First-principles data

When ordered Cs0.5Rb3.5AsI (Pm) is calculated with PBEsol, the ΔE_mix vs. R-3m Cs4AsI and R-3m Rb4AsI is 4.667 meV/atom.